We ran GGA-PBEsol on SbTaO₄ [I4₁/a] and found that its hole mass (harmonic mean over directions) is 1.025 m_e.
When K2SiH6 [P-3m1] is calculated with r2SCAN+D3(BJ), the hole mass (harmonic mean over directions) is 0.942 m_e.
We ran vdW-DF2 on RbLaSnBr₆ [P312] (remark: doubtful) and found that its hole mass (harmonic mean over directions) is 3.643 m_e.
When LiLu₂NbO₆ [R3] is calculated with optB86b-vdW, the hole mass (harmonic mean over directions) is 2.115 m_e.
We ran r2SCAN meta-GGA on Cd2MgSTe2 [I-4m2] and found that its hole mass (harmonic mean over directions) is 0.352 m_e.
We ran mBEEF on MnHfO₃ [R-3] (remark: doubtful) and found that its hole mass (harmonic mean over directions) is 4.015 m_e.
We ran PBEsol+D3(BJ) on LaBiAl₂O₆ [I4mm] (remark: doubtful) and found that its hole mass (harmonic mean over directions) is 1.104 m_e.
When BiSb₃S₄Te₂ [Cm] is calculated with rVV10 (remark: doubtful), the hole mass (harmonic mean over directions) is 0.487 m_e.
We ran TASK on KNaIn₂I₃Br [Pm] and found that its hole mass (harmonic mean over directions) is 1.126 m_e.
We ran r2SCAN+D3(BJ) on CaThI₂Br₄ [C2] (remark: doubtful) and found that its hole mass (harmonic mean over directions) is 2.297 m_e.
When CsRbAg₂S₂ [P4mm] is calculated with DFT-LDA (remark: doubtful), the hole mass (harmonic mean over directions) is 0.845 m_e.
We ran GGA-PBEsol on Sc2Se3 [R-3] and found that its hole mass (harmonic mean over directions) is 0.290 m_e, its shear modulus (Hill average) is 32.57 GPa, its Young's modulus (Hill average) is 80.75 GPa, its elastic constant C11 is 95.56 GPa and its elastic constant C12 is 28.35 GPa.
When Rb₂AsPS₄ [P1] is calculated with optPBE-vdW (remark: doubtful), the hole mass (harmonic mean over directions) is 3.482 m_e.
We ran vdW-DF on CsRb₃Se₂ [P-4m2] and found that its hole mass (harmonic mean over directions) is 2.401 m_e.
We ran mTASK on GaAlB₂N₄ [Pm] and found that its hole mass (harmonic mean over directions) is 0.686 m_e.
We ran MS0 on AlGa₄N₃O₃ [Pmm2] (remark: doubtful) and found that its hole mass (harmonic mean over directions) is 2.167 m_e.
When GaAl6N3P4 [R3m] is calculated with HSE06 hybrid DFT (remark: doubtful: the gap is so narrow that the bands may be inverted), the hole mass (harmonic mean over directions) is 0.410 m_e.
We ran r2SCAN+D3(BJ) on Lu2Sc2S4BrCl3 [Fmm2] (remark: doubtful) and found that its hole mass (harmonic mean over directions) is 0.678 m_e.
We ran DFT-LDA on BeCdGe2P4 [I-4] and found that its hole mass (harmonic mean over directions) is 0.217 m_e.
We ran WC on Cu3YAl2O6 [C2/m] (remark: doubtful) and found that its hole mass (harmonic mean over directions) is 2.801 m_e.
When Sr₃NF₃ [P2₁/m] is calculated with PBEsol+D3 (remark: doubtful), the hole mass (harmonic mean over directions) is 4.610 m_e.
When AgCdHgGaTe₄ [I-4] is calculated with HSE06 hybrid DFT, the hole mass (harmonic mean over directions) is 0.196 m_e and the energy of mixing from AgCd2GaTe4 and AgHg2GaTe4 in the I-42m structure is 0.861 meV/atom.
When MgZn₃Hg₂S₅Se [Cm] is calculated with GGA-PBEsol, the hole mass (harmonic mean over directions) is 0.258 m_e, the shear modulus (Hill average) is 22.15 GPa, the Young's modulus (Hill average) is 59.67 GPa, the highest zone-centre vibration of the computed cell is 350.8 cm⁻¹, the energy of mixing from MgZn5S5Se and MgHg5S5Se in the Cm structure is 11.26 meV/atom and the Poisson's ratio (Hill average) is 0.347.
When BaSrAl₄S₄Se₄ [C222] is calculated with DFT-LDA, the hole mass (harmonic mean over directions) is 0.783 m_e and the energy of mixing from BaAl2S2Se2 and SrAl2S2Se2 in the Cccm structure is 2.909 meV/atom.